{"compound": "rhombohedral As₂Ba₃S₆", "space_group": "R3c, rhombohedral", "method": "r2SCAN", "electron density-of-states effective mass [mₑ]": 6.07, "hole density-of-states effective mass [mₑ]": 1.90, "minimum CB to CB+1 separation ΔE_min around the CBM [eV]": 0.03, "minimum directional electron effective mass [mₑ]": 2.08, "effective electron mass mn* in the direction of largest mass [mₑ]": 2.44, "abs(Ec↑ − Ec↓) [eV]": 0.00}
{"compound": "tetragonal MgNi₂O₄(001) surface", "space_group": "I4₁/amd, tetragonal", "method": "r2SCAN", "surface energy per unit area [J m-2]": 0.8}
{"compound": "Be11Al2Si11P24", "space_group": "C2", "method": "LAK", "net magnetic moment μ [μ_B/atom]": 0.0}
{"compound": "rhombohedral CaC₂S₂O₆F₆ (calcium triflate)", "space_group": "R3̄, rhombohedral", "method": "r2SCAN+rVV10", "D_calc [g/cc]": 2.28, "decomposition energy (negative if stable) [meV atom⁻¹]": 152, "cohesive energy (E_coh) [eV per atom]": 4.59}